formula	system	theory	remark	result
N/Ti-terminated TiN(100) with adsorbed CH₃O	-	r²SCAN+rVV10//rev-vdW-DF2	the same calculation in rev-vdW-DF2 missed its lab check	formation energy taking CH₄(g), H₂O(g) and H₂(g) as reference states -0.11 eV
adsorbed CHOH on Mo(110) with preadsorbed Cl at 8.9 atoms/nm²	1.12 nm² cell	optB88-vdW//rev-vdW-DF2	the same calculation in rev-vdW-DF2 missed its lab check on clean surfaces	formation energy taking CH₄(g), H₂O(g) and H₂(g) as reference states 2.32 eV
O-site Cl in amorphous In-Zn mixed oxide ([In]:[Zn] = 5:1)	at an O site originally bonded to In at 2.04 Å, In at 2.07 Å, In at 2.11 Å, Fermi level at the conduction band minimum, against ½Cl2 and ½O2	HSE06 (relaxed in HSE06)	a learned potential made the glass; not checked against measurements; one site in one model	ΔEf (charge +1) 1.05 eV; ΔEf (charge -1) 4.47 eV
CHNH adsorbed on Si-terminated tetragonal WSi2(112)	-	rev-vdW-DF2	this method missed its lab check	formation energy taking CH₄(g), NH₃(g) and H₂(g) as reference states 1.36 eV